{"formula": "Ca2Mg2GeSi", "sg": "P-6m2", "xc": "HSE06", "calculated band gap [eV]": 0.00}